Calculated properties

| Formula | Case | Method | Remark | Result |
|---|---|---|---|---|
| TiN(111), with a full layer of F in the places of the next N | tetrakis(dimethylamido)hafnium adsorbed, 0.93 nm² cell | transition-state theory on optB88-vdW//r2SCAN+rVV10 | not checked against measurements | log10[k_des,mol (s⁻¹)] at 150 °C 10.0; log10[k_des,mol (s⁻¹)] at 250 °C 11.9 |
| bare Cu(111) surface | bis(2,4-dimethylpentadienyl)ruthenium adsorbed on a full inhibitor layer of butanethiol (bound by BuSH → C4H9S* + ½ H2; 6.1 per nm²), less one molecule per cell,, 1.48 nm² cell | transition-state theory on r2SCAN+rVV10 | not checked against measurements; with estimated vibrations | log10[k_des,mol (s⁻¹)] at 150 °C 12.8 |
| amorphous SiO₂ with 4.1 OH/nm² | tetrakis(dimethylamido)molybdenum adsorbed on a full inhibitor layer of bis(dimethylamino)dimethylsilane (bound by SiMe2(NMe2)2 + H* → SiC4H12N* + C2H7N; 2.1 per nm²), less one molecule per cell,, 1.45 nm² cell | transition-state theory on HSE06-D3(BJ)//r2SCAN+rVV10 | not checked against measurements; one patch of a glass that a learned potential made; the reference layer relaxed to a lower form; the slab has a lower form; with estimated vibrations | log10[k_des,mol (s⁻¹)] at 150 °C 10.0; log10[k_des,mol (s⁻¹)] at 250 °C 11.7; log10[k_des,mol (s⁻¹)] at 350 °C 12.8 |
| Si(110) surface with each topmost Si atom capped by one hydrogen atom | methoxo(methyl)bis(methylcyclopentadienyl)hafnium adsorbed, 1.25 nm² cell | transition-state theory on HSE06-D3(BJ)//r2SCAN+rVV10 | not checked against measurements | log10[k_des,mol (s⁻¹)] at 150 °C 10.7; log10[k_des,mol (s⁻¹)] at 250 °C 12.2; log10[k_des,mol (s⁻¹)] at 350 °C 13.1 |
| W(110), with half a layer of O in threefold hollows (2×1) | bis(ethylcyclopentadienyl)ruthenium adsorbed on a full inhibitor layer of butanethiol (bound by BuSH → C4H9S* + ½ H2; 5.3 per nm²), less one molecule per cell,, 1.70 nm² cell | transition-state theory on rev-vdW-DF2//r2SCAN+rVV10 | not checked against measurements; the reference layer relaxed to a lower form; with estimated vibrations | log10[k_des,mol (s⁻¹)] at 150 °C 11.8 |
| bare Ru(0001) surface | trihydrido(trimethylamine)aluminium adsorbed on a full inhibitor layer of butanethiol (bound by BuSH → C4H9S* + ½ H2; 5.7 per nm²), less one molecule per cell,, 1.57 nm² cell | transition-state theory on rev-vdW-DF2//r2SCAN+rVV10 | not checked against measurements; with estimated vibrations | log10[k_des,mol (s⁻¹)] at 150 °C 12.5 |
| (-111) facet of monoclinic HfO₂ bearing 2.3 terminal and 2.3 bridging hydroxyl (OH) groups per square nanometer | bis(ethylcyclopentadienyl)ruthenium adsorbed on a full inhibitor layer of (dimethylamino)trimethylsilane (bound by SiMe3(NMe2) + H* → SiC3H9* + C2H7N; 3.1 per nm²), 1.31 nm² cell | transition-state theory on rev-vdW-DF2//r2SCAN+rVV10 | not checked against measurements; crowded by its periodic images; with estimated vibrations | log10[k_des,mol (s⁻¹)] at 150 °C 12.8 |